Computed values

Within MS1, Cr<sub>2</sub>NiPdPt<sub>4</sub> (I4/mmm, no. 139) is found to have an electronic DOS in a window of about ±0.4 eV centered on the Fermi energy of 0.862 states/eV per atom, a spin polarization ratio near the Fermi energy of 29.75 % and a largest atomic spin magnetic moment of 2.991 μB.

Within vdW-DF, YZn<sub>2</sub>Zr (P4/mmm, no. 123) is found to have an electronic DOS in a window of about ±0.4 eV centered on the Fermi energy of 0.820 states/eV per atom.

Within DFT (r2SCAN), antiperovskite Co<sub>3</sub>InN is found to have an electronic DOS in a window of about ±0.4 eV centered on the Fermi energy of 0.410 states/eV per atom, a spin polarization ratio near the Fermi energy of -53.35 % and a largest atomic spin magnetic moment of 1.125 μB.

Li2CuBiS4 (I-42m) was studied in DFT (LDA), where its electronic DOS in a window of about ±0.4 eV centered on the Fermi energy equals 0.389 states/eV per atom.

Within DFT (r2SCAN), AlLu<sub>2</sub>Pt<sub>2</sub> (C2/m, no. 12) is found to have an electronic DOS in a window of about ±0.4 eV centered on the Fermi energy of 0.582 states/eV per atom.

Within HSEsol, Al<sub>3</sub>Hf<sub>2</sub>N<sub>4</sub>Y (Cm, no. 8) is found to have an electronic DOS in a window of about ±0.4 eV centered on the Fermi energy of 0.252 states/eV per atom.

Ge<sub>3</sub>Se<sub>8</sub>Te (R-3m, no. 166) (in the Sn<sub>3</sub>TeSe<sub>8</sub> lattice) was studied in r2SCAN-L, where its electronic DOS in a window of about ±0.4 eV centered on the Fermi energy equals 0.289 states/eV per atom.

Co<sub>2</sub>Pd<sub>5</sub>Pt (I4/mmm, no. 139) was studied in DFT (PBEsol), where its electronic DOS in a window of about ±0.4 eV centered on the Fermi energy equals 1.409 states/eV per atom, its spin polarization ratio near the Fermi energy equals -55.17 %, its Voigt–Reuss–Hill shear modulus equals 85.16 GPa, its Young's modulus (Voigt–Reuss–Hill average) equals 225.6 GPa, its highest phonon frequency at q = 0 for the cell used in the calculation equals 267.0 1/cm and its largest atomic spin magnetic moment equals 2.046 μB.

Within mBEEF, B2 InPd (remark: doubtful) is found to have an electronic DOS in a window of about ±0.4 eV centered on the Fermi energy of 0.341 states/eV per atom.

Within r2SCAN+SOC, Al<sub>2</sub>Cu<sub>2</sub>MoV (P4mm, no. 99) is found to have an electronic DOS in a window of about ±0.4 eV centered on the Fermi energy of 0.470 states/eV per atom and a VCuAl–MoCuAl mixing energy (P4/nmm endmembers as reference) of -6.732 meV atom⁻¹.

Within LAK, LaPtSn (P-6m2, no. 187) is found to have an electronic DOS in a window of about ±0.4 eV centered on the Fermi energy of 0.493 states/eV per atom.

Within GAM, CCo<sub>6</sub>In<sub>2</sub>N (Fm-3m, no. 225) is found to have an electronic DOS in a window of about ±0.4 eV centered on the Fermi energy of 0.924 states/eV per atom, a spin polarization ratio near the Fermi energy of -56.42 %, a Voigt–Reuss–Hill shear modulus of 106.2 GPa, a Young's modulus (Voigt–Reuss–Hill average) of 260.8 GPa, a highest phonon frequency at q = 0 for the cell used in the calculation of 582.4 1/cm and a largest atomic spin magnetic moment of 1.117 μB.